Simulation summary

| Crystal | Space group | Functional | Density [g/cm³] | States at Fermi level [per eV per atom] |
|---|---|---|---|---|
| SrRh$_3$B$_2$ | P6/mmm | GGA-PBEsol | 8.74 | 0.21 |